Calculations on AlB4Ir4Zn (C2/m, No. 12) with PBEsol (remark: without LO-TO splitting) yield a maximum zone-center phonon frequency (no LO-TO splitting) of 689 cm-1.
Calculations on HfN3Ti2 (I4/mmm, No. 139) with PET-MAD-S 1.6 (machine-learned potential) (remark: without LO-TO splitting) yield a maximum zone-center phonon frequency (no LO-TO splitting) of 576 cm-1.
With PBEsol, we obtain for As4Ga3In2Sb (R3m, No. 160) (remark: without LO-TO splitting) a maximum zone-center phonon frequency (no LO-TO splitting) of 251 cm-1.
Calculations on ZnSiN2 (R3m) with MACE-MPA-0 (machine-learned potential) (remark: without LO-TO splitting) yield a maximum zone-center phonon frequency (no LO-TO splitting) of 967 cm-1.
Calculations on CoCuRu2 (Pmmm, No. 47) with SevenNet-l3i5 (machine-learned potential) (remark: without LO-TO splitting) yield a maximum zone-center phonon frequency (no LO-TO splitting) of 246 cm-1.
With LDA, we obtain for IPZr (P3m1, No. 156) (remark: without LO-TO splitting) a maximum zone-center phonon frequency (no LO-TO splitting) of 325 cm-1.
Calculations on Pb4Se3SnTe2 (R3m, No. 160) with MACE-MPA-0 (machine-learned potential) (remark: without LO-TO splitting) yield a maximum zone-center phonon frequency (no LO-TO splitting) of 152 cm-1.
Calculations on CoMnNi2 (Pmmm, No. 47) with PET-OMat-S (machine-learned potential) (remark: without LO-TO splitting) yield a maximum zone-center phonon frequency (no LO-TO splitting) of 268 cm-1.